With PET-OMAD-S (machine-learned potential), we obtain for MoRuAu in No. 107 a formation energy of 0.2 eV/atom.